alpha-quartz SiO2 [P3221], C on Si's site, charge -1, spin 1/2, about C1 symmetry, nucleus: Si with 4 O at 1.61 to 1.63 Å, 2.63 Å from the atom with the most spin by DD-PBE0 on HSE06 geometries (remark: this charge is never the stable one) → local spin population from Voronoi analysis 0.004 electrons
4H-SiC, H_i-H_i complex, 4H polytype, charge -1, spin 1/2, about C1 symmetry, nucleus: Si with 4 C at 1.89 to 1.90 Å and 1 H at 1.90 Å, 1.9 Å from the atom with the most spin by DD-PBE0 on HSE06 geometries (remark: this charge is never the stable one) → local spin population from Voronoi analysis 0.018 electrons
diamond cubic Si, B_Si-N_Si complex, charge -1, spin 1/2, about C3v symmetry, nucleus: Si with 4 Si at 2.36 to 2.38 Å, 3.78 Å from the atom with the most spin, mean of 6 alike by DD-PBE0 on HSE06 geometries (remark: sensitive to the k-mesh) → local spin population from Voronoi analysis 0.011 electrons
monoclinic HfO2 [P21/c], Al on Hf's site next to interstitial F, charge -1, spin 1/2, about C1 symmetry, nucleus: Hf with 8 O at 2.04 to 2.33 Å, 2.22 Å from the atom with the most spin by PBEsol on HSE06 geometries (remark: this charge is never the stable one) → local spin population from Voronoi analysis -0.010 electrons
rutile SnO2, Ti_Sn defect, charge +1, spin 1/2, about C2v symmetry, nucleus: Sn with 6 O at 2.05 to 2.10 Å, 4.76 Å from the atom with the most spin by r2SCAN on HSE06 geometries → local spin population from Voronoi analysis -0.001 electrons
zinc-blende SiGe [F-43m], vacancy of Ge next to a vacancy of Si, an ordered alloy, charge -2, spin 1, about Cs symmetry, nucleus: Ge with 4 Si at 2.40 to 2.43 Å, 4.06 Å from the atom with the most spin, mean of 2 alike by r2SCAN on HSE06 geometries → local spin population from Voronoi analysis 0.032 electrons
beta-Si3N4 [P63/m], Mg_Si defect, charge 0, spin 1, about Cs symmetry, nucleus: Si with 4 N at 1.72 to 1.73 Å, 4.12 Å from the atom with the most spin, mean of 3 alike by DD-PBE0 on HSE06 geometries → local spin population from Voronoi analysis 0.000 electrons
zircon-type HfSiO4, B_Si defect, charge 0, spin 1/2, about Cs symmetry, nucleus: Hf with 8 O at 2.08 to 2.37 Å, 2.37 Å from the atom with the most spin by r2SCAN on HSE06 geometries → local spin population from Voronoi analysis -0.009 electrons
hexagonal La2O3 [P-3m1], Al_La defect, charge -1, spin 1/2, about Cs symmetry, nucleus: La with 7 O at 2.32 to 2.73 Å, 3.86 Å from the atom with the most spin, mean of 2 alike by PBEsol on HSE06 geometries (remark: the cell is far too small for this state) → local spin population from Voronoi analysis 0.008 electrons
monoclinic ZrO2 [P21/c], v_O-v_O complex, charge -1, spin 1/2, on the O site with 4 Zr at a mean 2.21 Å and the O site with 4 Zr at a mean 2.21 Å, about Ci symmetry, nucleus: Zr with 6 O at 2.05 to 2.26 Å, 3.46 Å from the atom with the most spin, mean of 2 alike by DFT-HSE06 → local spin population from Voronoi analysis 0.021 electrons, spin-up minus spin-down s occupation in the atom's PAW sphere 0.002 electrons, local p-channel spin population (PAW-sphere projection) 0.001 electrons, d contribution to the site's PAW-sphere spin magnetisation 0.009 electrons
Si2N2O [Cmc21], Al_Si-v_N complex, charge -1, spin 1/2, about C1 symmetry, nucleus: Si with 1 O at 1.65 Å and 2 N at 1.74 to 1.77 Å, 2.99 Å from the atom with the most spin by PBEsol on HSE06 geometries → local spin population from Voronoi analysis 0.276 electrons